Simulation summary

PBE0-D3(BJ)//ωB97X-D3(BJ) predicts that the gas-phase dissociative electron attachment e⁻ + TaCl3(NMe2) → TaCl3 + NMe2⁻ (remark: not checked against measurements; a ground state's spin is unsure) has an Eth (thermochemical, 0 K) of 3.39 eV.

PBE0-D3(BJ)//ωB97X-D3(BJ) gives the gas-phase dissociative ionization e⁻ + SnH2(NHMe2) → SnH2 + HNMe2⁺ + 2 e⁻ (remark: not checked against measurements) an Eth (thermochemical, 0 K) of 9.11 eV.

PBE0-D3(BJ)//ωB97X-D3(BJ) predicts that the gas-phase dissociative electron attachment e⁻ + RuMe → Ru + CH3⁻ (remark: not checked against measurements; an atom's spin-orbit lowering may be too small) has an Eth (thermochemical, 0 K) of 2.30 eV.

ωB97M-V//ωB97X-D3(BJ) gives the loss of O⁻ from CF3OO on gas-phase electron attachment to leave neutral CF3O (parent molecule: trifluoromethylperoxyl radical) (remark: not checked against measurements) an Eth (thermochemical, 0 K) of 1.18 eV.

PBE0-D3(BJ)//ωB97X-D3(BJ) predicts that the gas-phase dissociative ionization e⁻ + CrMe → Cr + CH3⁺ + 2 e⁻ (remark: not checked against measurements) has an Eth (thermochemical, 0 K) of 11.86 eV.

r2SCAN-D4//ωB97X-D3(BJ) predicts that the gas-phase dissociative electron attachment e⁻ + Nb(OEt) → Nb⁻ + OEt (remark: not checked against measurements; an atom's spin-orbit lowering may be too small; a structure keeps a stray imaginary mode) has an Eth (thermochemical, 0 K) of 3.59 eV.

PBE0-D3(BJ)//ωB97X-D3(BJ) predicts that gas-phase formation of the bare Al⁺ ion via e⁻ + Al(OH2) → Al⁺ + H2O + 2e⁻ (remark: not checked against measurements; a structure keeps a stray imaginary mode; the neutral has a lower form) has an Eth (thermochemical, 0 K) of 6.46 eV.

r2SCAN-D4//ωB97X-D3(BJ) predicts that dissociative electron capture by gaseous WO2I2 to give WO2I⁻ and atomic iodine (remark: not checked against measurements; includes a large, rough spin-orbit shift) has an Eth (thermochemical, 0 K) of 0.90 eV.

r2SCAN-D4//ωB97X-D3(BJ) gives the gas-phase dissociative electron attachment e⁻ + Mo(O)Me → MoMe + O⁻ (remark: not checked against measurements) an Eth (thermochemical, 0 K) of 4.60 eV.

r2SCAN-D4//ωB97X-D3(BJ) gives the gas-phase dissociative electron attachment e⁻ + TaMeCl4 → TaCl4 + CH3⁻ (remark: not checked against measurements) an Eth (thermochemical, 0 K) of 2.39 eV.

r2SCAN-D4//ωB97X-D3(BJ) gives dissociative electron ionisation of an isolated IrO2F molecule into IrOF⁺, atomic oxygen and 2 outgoing electrons (remark: not checked against measurements) an Eth (thermochemical, 0 K) of 15.36 eV.

r2SCAN-D4//ωB97X-D3(BJ) gives the gas-phase dissociative ionization e⁻ + SeEtCl → SeCl⁺ + C2H5 + 2 e⁻ (remark: not checked against measurements) an Eth (thermochemical, 0 K) of 11.62 eV.

B2GP-PLYP-D3(BJ)//ωB97X-D3(BJ) gives the loss of I⁻ from SiFClBrI on gas-phase electron attachment to leave neutral SiFClBr (remark: not checked against measurements) an Eth (thermochemical, 0 K) of 0.21 eV.

PBE0-D3(BJ)//ωB97X-D3(BJ) gives dissociative electron attachment to gas-phase TiF4(OH2) giving TiF3(OH2)⁻ (a weakly bound complex of fragments) + F (remark: not checked against measurements; a ground state's spin is unsure) an Eth (thermochemical, 0 K) of 4.58 eV.

r2SCAN-D4//ωB97X-D3(BJ) predicts that the gas-phase dissociative ionization e⁻ + SnMe3(NC4H8) → SnMe2(NC4H8)⁺ + CH3 + 2 e⁻ (ligand: pyrrolidino) (remark: not checked against measurements) has an Eth (thermochemical, 0 K) of 8.47 eV.

CCSD(T)//ωB97X-D3(BJ) predicts that the gas-phase ion-pair formation e⁻ + Nb(O)Me2 → NbMe2⁺ + O⁻ + e⁻ (remark: not checked against measurements; some of this molecule's thresholds have a large triples correction) has an Eth (thermochemical, 0 K) of 13.23 eV.

CCSD(T)//ωB97X-D3(BJ) gives dissociative electron capture by gaseous CHBrI to give CHBr⁻ and atomic iodine (remark: not checked against measurements) an Eth (thermochemical, 0 K) of 0.88 eV.

B2GP-PLYP-D3(BJ)//ωB97X-D3(BJ) predicts that the gas-phase dissociative electron attachment e⁻ + HNEtMe → CH2NHMe⁻ + CH3 (parent molecule: ethylmethylamine) (remark: not checked against measurements) has an Eth (thermochemical, 0 K) of 3.92 eV.

ωB97M-V//ωB97X-D3(BJ) gives the gas-phase dissociative electron attachment e⁻ + WF5(OtBu) → WF5⁻ + OtBu (remark: not checked against measurements) an Eth (thermochemical, 0 K) of 1.61 eV.

B2GP-PLYP-D3(BJ)//ωB97X-D3(BJ) predicts that the gas-phase dissociative electron attachment e⁻ + Mo(OMe)3 → Mo(OMe)2 + OCH3⁻ (remark: not checked against measurements; a ground state's spin is unsure) has an Eth (thermochemical, 0 K) of 2.46 eV.

B2GP-PLYP-D3(BJ)//ωB97X-D3(BJ) predicts that the gas-phase dissociative electron attachment e⁻ + ZnCl2(PMe3) → ZnCl(PMe3) + Cl⁻ (remark: not checked against measurements) has an Eth (thermochemical, 0 K) of 1.14 eV.

PBE0-D3(BJ)//ωB97X-D3(BJ) gives the loss of Cl⁻ from GeClBr2 on gas-phase electron attachment to leave neutral GeBr2 (remark: not checked against measurements) an Eth (thermochemical, 0 K) of -1.39 eV.

CCSD(T)//ωB97X-D3(BJ) predicts that the gas-phase dissociative ionization e⁻ + TeMeBr → TeMe⁺ + Br + 2 e⁻ (remark: not checked against measurements) has an Eth (thermochemical, 0 K) of 10.45 eV.

CCSD(T)//ωB97X-D3(BJ) gives the gas-phase dissociative electron attachment e⁻ + Al(tBu)Cl2 → Al(tBu)Cl + Cl⁻ (remark: not checked against measurements) an Eth (thermochemical, 0 K) of 1.53 eV.